Computed values

CaPdPt2 [R-3m] by DFT-r2SCAN => Pd 4d electron count per atom (filled states) 9.4, EF-referenced center of mass of the occupied Pd 4d partial DOS -2.80 eV, Pt 5d electron count per atom (filled states) 9.1, EF-referenced center of mass of the occupied Pt 5d partial DOS -3.23 eV
Sc2SnZr [P4/mmm] by DFT-r2SCAN => Sc 3d electron count per atom (filled states) 1.8, EF-referenced center of mass of the occupied Sc 3d partial DOS -1.44 eV, Zr 4d electron count per atom (filled states) 3.2, EF-referenced center of mass of the occupied Zr 4d partial DOS -1.58 eV, Sn 5s electron count per atom (filled states) 1.4, EF-referenced center of mass of the occupied Sn 5s partial DOS -8.08 eV